DFT results

Compound; System; Theory; Remark; Result
bare NiSi(010), in the setting Pnma, whose b is the shortest axis; Al atom (bonded to O and 2 C, and to 2 Ni of the surface) of intact adsorbed AlMe2(OiPr), coverage 0.44 per nm²; RPBE ΔSCF on r2SCAN+rVV10 geometries; "not checked against measurements; the thin slab distorts; the surface is metastable, as it has a lower form; at best metastable, as a reacted form is lower"; core-level Al 2p3/2 binding-energy shift (relative to Al bonded to O and 2 C in gaseous AlMe2(OiPr), after adding the adsorbate-free surface's work function) -1.66 eV
AlN(0001) surface with three F atoms per four surface Al atoms; "surface Al atom (bonded to 3 N, and to Cl of the adsorbate; 1.8 Å below the adsorbate-free surface's top heavy atom; one of 2 alike) beside intact adsorbed SiH2Cl2, 1.00 nm⁻² coverage"; PBEsol ΔSCF on r2SCAN+rVV10 geometries; "its lab check passed, but had no case like this; the slab has an unscreened polarization field; the slab's own field lowers the top's lines by roughly 0.55 eV against the substrate's; at best metastable, as a reacted form is lower; a bond of the surface opens"; XPS chemical shift of Al 2p3/2 from the substrate component 0.36 eV
bare alpha-Al2O3 (0001); "surface Al atom (bonded to 5 O; 1.7 Å below the adsorbate-free surface's top heavy atom) beside the adsorbed product of the step WF5* → WF4* + F* (earlier: WF6 dissociates at its bond to F), 0.73 nm⁻² coverage"; r2SCAN ΔSCF on r2SCAN+rVV10 geometries; "its lab check passed, but had no case like this; the product may have lower forms"; "XPS chemical shift of Al 2p3/2 from the substrate component 0.85 eV; initial-state term of ΔE_B(Al 2p3/2) relative to the substrate line 0.74 eV; screening component of the substrate-referenced aluminum 2p3/2 binding-energy shift 0.11 eV"